DFT results

formula & symmetry & system & functional & remark & ⁹¹Zr principal hyperfine coupling constant of smallest magnitude [MHz] & A(⁹¹Zr) principal value (middle in magnitude) [MHz] & A(⁹¹Zr) principal value (largest in magnitude) [MHz] \\
\hline
monoclinic zirconia & P2$_{1}$/c, #14 & interstitial carbon, charge +1, spin 1/2, about C1 symmetry, nucleus: Zr with 7 O at 2.04 to 2.26 Å, 3.02 Å from the atom with the most spin & HSE06 hybrid DFT & this charge is never the stable one; the isotropic part is numerically unsure by about 3 MHz; the isotropic part lacks core polarization & -17.0 & -17.7 & -24.9 \\